Computed values

crystal  system  functional  isotropic ¹⁷O hyperfine constant A_iso [MHz]  ¹⁷O dipolar hyperfine coupling T (A∥ = a_iso + 2T) [MHz]  ¹⁷O CQ [MHz]  spin-up minus spin-down electron count in the atom's Voronoi cell [electrons]
monoclinic hafnium dioxide  Ag-on-Hf substitution (Ag_Hf), charge +2, spin 1/2, about C1 symmetry, nucleus: O with 3 Hf at 2.15 to 2.21 Å, with the most spin  PBEsol on HSE06 geometries  -22.1  -78.7  -7.25  0.519